HfTiRu6C (F-43m)
functional: PBEsol
average volume per atom: 13.4 Å^3/atom

tungsten vanadium oxide WVO4 (Pbcn, #60)
functional: WC
remark: not the ground state
magnetic moment per atom: 0.36 Bohr magnetons per atom

RhNiCuGa intermetallic (F-43m, #216)
functional: PBEsol
formation enthalpy: -0.34 eV per atom

barium lanthanum palladium phosphide BaLaPd2P2 (P-3m1, #164)
functional: TM
remark: doubtful: it includes the strain energy of another functional's geometry
formation enthalpy: -1.14 eV per atom